First-principles data

| crystal | space group | case | functional | remark | result |
|---|---|---|---|---|---|
| BaF2 | Fm-3m | cleavage on the (110) plane, fluorite-type structure, cut between atomic planes 2.19 Å apart, with Ba and F outermost on both sides | PBEsol on rescaled r²SCAN geometries | not checked against measurements | relaxed cleavage energy (sum over both faces, 1×1 cell) 0.905 J m⁻²; sum of the unrelaxed surface energies of the two cleavage faces (γ1 + γ2) 1.063 J m⁻²; critical stress σc for rigid cleavage, estimated at the r²SCAN peak-stress opening 7.14 GPa |
| sapphire (aluminium oxide) | - | Mg_Al-H_i pair, charge +1, spin 1/2, about C1 symmetry, nucleus: Mg with 6 O at 1.89 to 2.22 Å, part of the defect, 3.34 Å from the atom with the most spin | DD-PBE0 on HSE06 geometries | this charge is never the stable one; the isotropic part lacks core polarization | isotropic hyperfine constant a(²⁵Mg) 0.07 MHz; ²⁵Mg axial hyperfine parameter b (A∥ = a + 2b) -0.12 MHz |
| an extra Ge atom in amorphous Si3N4 | - | charge +4, Fermi level at mid-gap, mean over cells' lowest sites | r²SCAN+rVV10 on r²SCAN geometries | not checked against measurements; a learned potential made the glass; the guest binds to a flaw of the glass in some cells | formation energy in the Ge-rich limit (bulk Ge reference) 6.86 eV; incorporation energy relative to an isolated Ge atom 2.80 eV |
| an isolated pair of neutral Cl and Ar atoms | - | lowest electronic state found, head-on collision, by centre-of-mass energy | scalar-relativistic r²SCAN | not checked against measurements | distance of closest approach r0 at E = 1 eV 2.171 angstrom; distance of closest approach r0 at E = 3 eV 1.904 angstrom; distance of closest approach r0 at E = 10 eV 1.572 angstrom; distance of closest approach r0 at E = 30 eV 1.252 angstrom; distance of closest approach r0 at E = 100 eV 0.966 angstrom; distance of closest approach r0 at E = 300 eV 0.700 angstrom |
| (0001)-oriented β-Si3N4 with 6.0 NH2 and 6.0 NH surface species per nm² | - | band of the symmetric N-H stretch of weakly hydrogen-bonded NH2 bonded to Si (4 modes per cell) at the reacting site before the step N-MoF5* + N2H4 → N-MoF4(NHNH2)* + HF (earlier: MoF6 binds at N-H and loses F as HF; one surface proton had also moved), simulation cell of 1.5 nm² | rev-vdW-DF2 | such values missed their lab check in r2SCAN+rVV10 | ω_harm (intensity-weighted mean) 3413 cm-1 |
| gaseous Mn(OAc)⁺ | - | cation of: (acetato)manganese | ωB97M-V//ωB97X-D3(BJ) | - | ground-state spin multiplicity (2S + 1) 6 |
| amorphous phase of InGaZnO4 (3 K/ps quench) | - | In atom (bonded to 6 O at 2.06 to 2.45 Å), defect-free, melt-quenched sample 2 | HSE06 on r²SCAN geometries | such values missed their lab check, which had only other elements; a learned potential made the glass | quadrupole coupling constant C_Q of ¹¹⁵In 236 MHz |
| wurtzite aluminum nitride | - | V_Al-H_i pair, q = -2, point group Cs | r²SCAN | - | d(H–N) at the defect 1.035 angstrom; H···N distance from the defect H atom to the nearest acceptor it points toward 2.533 angstrom; net spin magnetic moment 0 μB |
| crystalline InGaZnO4 (R3m) at a substitutional Ti doping level of 1.4×10²¹/cm³ (Zn-site fraction 11.1%) | - | crystal with separate Ga and Zn layers, neutral dopants in a periodic supercell, undoped r2SCAN lattice parameters, without SOC | TASK on r²SCAN geometries | not checked against measurements | electron Fermi energy (EF − Ec) from the unperturbed host band structure at the same carrier concentration 1.249 eV; density of states at the Fermi energy for a rigid-band model of the pristine host with equal electron density 2.1e+21 per eV per cm³ |
| OsY3 | Pnma, #62 | r2SCAN-optimized geometry with lattice parameters c < a < b | r²SCAN with spin–orbit coupling + Boltzmann transport with a constant relaxation time | the same calculation in r2SCAN missed its lab check on Hall coefficients for a constant mean free path | ordinary Hall coefficient R0 at 295 K in a weak field parallel to a (negative for electron-like carriers) -9.88 ×10⁻¹⁰ m³/C; ordinary low-field Hall coefficient RH for B ∥ b at 295 K (negative for electrons) -16.0 ×10⁻¹⁰ m³/C; low-field ordinary Hall coeff. (295 K, B ∥ c, n-type negative) 0.905 ×10⁻¹⁰ m³/C; direction-averaged ordinary low-field Hall coefficient RH at 295 K (negative for electrons) -8.34 ×10⁻¹⁰ m³/C |
| the gas-phase ligand exchange Rh(CH2CHCH2)3 + BH3 → RhH(CH2CHCH2)2 + BH2CH2CHCH2 | - | - | ωB97M-V//ωB97X-D3(BJ) | not checked against measurements; a lower saddle may exist | ΔHTS (298 K, singlet, step 2 of 2, vs. separated reactants) -30.0 kJ mol⁻¹ |
| amorphous silicon oxycarbide with 9% C and no H (modelled as Si42C10O64) | - | reaction Si-C + H2O → Si-OH + H-C of one molecule with one Si-C bond, at one 1.89 Å bond picked as typical, with the attacked Si bonded to 2 O and 2 C, and the leaving C to 4 Si at angles of 84°, 103° and 112° to the bond | PBE0-D3(BJ) on r²SCAN+rVV10 geometries | barely checked against measurements; the glass is a bond-switching model; probably about 0.2 eV too low, to judge by coupled cluster on molecules | ETS (vs. free gas + empty glass) 2.50 eV; reaction barrier measured from the molecule's most stable state beside the bond 2.37 eV |
| V_O in amorphous In-Ga-Zn-O (In:Ga:Zn = 3:1:1 at. ratio) | - | sample-averaged, Fermi level at the conduction band minimum (n-type limit), ½O2 reference | DD-PBE0 | a learned potential made the glass; not checked against measurements | min. E_f over sites (charge state +2) 2.25 eV; min. E_f over sites (charge state 0) 2.43 eV |
| an antiparallel bilayer of SnSe2 in AbC AcB stacking | - | at +4% biaxial strain, sites lettered from the bottom, anions in capitals | LDA | not checked against measurements | calculated energy gap 0.39 eV |
| MoCl5 adsorbed on Mo(110) precovered with 6.2 O per nm² | - | 1.12 nm² cell | r²SCAN+rVV10//rev-vdW-DF2 | the same calculation in rev-vdW-DF2 missed its lab check on clean surfaces; the layer rearranges into a higher form than its reference, and a lower one may exist; it may split as it lands | adsorption energy ΔE_ads (exothermic negative) -5.85 eV |
| amorphous HfO2 surface bearing 6.7 OH groups per nm² | - | reaction O-H* + HfI4 → O-HfI3* + HI at a full inhibitor layer of trimethoxy(propyl)silane (bound by Si(nPr)(OMe)3 + H* → SiC5H13O2* + CH4O; 2.5 per nm²), supercell area of 1.19 nm² | r²SCAN+rVV10 | an unconfirmed saddle; one patch of a glass that a learned potential made | Bader charge on the reacting O atom in the transition state -1.24 e; Bader charge on the reacting H atom in the transition state 0.22 e; Bader charge on the reacting Hf atom in the transition state 2.40 e; Bader charge on the reacting I atom in the transition state -0.28 e |
| RhNbP | Pnma, #62 | structure optimized with r2SCAN, axes chosen so that c > a > b | HSE06 | - | ballistic-limit conductance per cross-sectional area, current crossing the (001) plane 0.389 ×10¹⁵ S/m²; ballistic-limit conductance per cross-sectional area, current crossing the (100) plane 0.414 ×10¹⁵ S/m²; ballistic-limit conductance per cross-sectional area, current crossing the (010) plane 0.490 ×10¹⁵ S/m²; ballistic-limit conductance per cross-sectional area, current crossing the (110) plane 0.465 ×10¹⁵ S/m²; ballistic-limit conductance per cross-sectional area, current crossing the (101) plane 0.404 ×10¹⁵ S/m²; ballistic-limit conductance per cross-sectional area, current crossing the (011) plane 0.470 ×10¹⁵ S/m² |
| two-atom system of uncharged Ne and Hg in free space | - | lowest-energy electronic solution found, vs. two non-interacting atoms | scalar-relativistic CCSD(T) | not checked against measurements | pair interaction energy at an interatomic distance of 0.25 Å 7695.0 eV; pair interaction energy at an interatomic distance of 0.3 Å 4936.9 eV; pair interaction energy at an interatomic distance of 0.35 Å 3326.1 eV; pair interaction energy at an interatomic distance of 0.4 Å 2332.5 eV; pair interaction energy at an interatomic distance of 0.45 Å 1678.5 eV; pair interaction energy at an interatomic distance of 0.5 Å 1227.6 eV |
| surface reaction TiBr4(ads) + H(ads) → TiBr3(ads) + HBr(ads) on Si-terminated C49 TiSi2(021) (a < c < b setting) | - | - | harmonic transition-state theory on optB88-vdW//rev-vdW-DF2 | the same calculation in rev-vdW-DF2 missed its lab check on barriers; probably too high; only an estimate, as no saddle converged | log10 of the forward rate constant in site⁻¹ s⁻¹ at 200 °C and unit coverages 6.4; log10 of the forward rate constant in site⁻¹ s⁻¹ at 300 °C and unit coverages 7.9; log10 of the forward rate constant in site⁻¹ s⁻¹ at 400 °C and unit coverages 8.9 |
| amorphous In-Zn-O with In:Zn = 1:3 | - | Zn atom (bonded to 4 O at 1.97 to 2.06 Å), defect-free, melt-quenched sample 3 | HSE06 on r²SCAN geometries | such values missed their lab check; a learned potential made the glass; the sign means little, as η is near 1 | ⁶⁷Zn NMR quadrupolar coupling parameter C_Q 19.0 MHz |
| magnesium-doped Hf0.5Zr0.5O2 in the polar Pca2_1 phase, Mg on 3.12% of cation sites with compensating V_O on 1.56% of O sites | - | (001)-oriented film at -3% biaxial strain, single Zr16Hf15MgO63 special quasirandom structure | r²SCAN+rVV10 | - | effective coordination number of Mg 5.6; mean bond distance of Mg to its bonded neighbours 2.080 angstrom; effective coordination number of Hf 6.7; mean bond distance of Hf to its bonded neighbours 2.104 angstrom; effective coordination number of Zr 6.7; mean bond distance of Zr to its bonded neighbours 2.119 angstrom |
| the reaction AlHCl2* → AlCl2* + H* on Al-terminated RuAl(100) | - | - | RPBE//rev-vdW-DF2 | - | transition-state energy relative to the adsorbed reactant 1.06 eV; transition-state energy referenced to the vapour-phase reactant -0.77 eV |
| tBuOH adsorbed on hydroxylated monoclinic ZrO2(-111), with 4.5 bridging OH per nm² | - | non-dissociative adsorption, θ = 0.75 nm⁻² | ωB97M-V//r²SCAN+rVV10 | not checked against measurements; a bond of the surface opens | adsorbate binding energy Eb (more negative = stronger binding) -1.36 eV |
| H-transfer step from adsorbed CH2CHCHCH2O to the Rh(111) surface, CH2CHCHCH2O* → CH2CHCHCHO* + H* | - | - | r²SCAN+rVV10//rev-vdW-DF2 | the same calculation in rev-vdW-DF2 missed its lab check; the slab's lower magnetic state isn't used | transition-state energy relative to the adsorbed reactant 0.23 eV |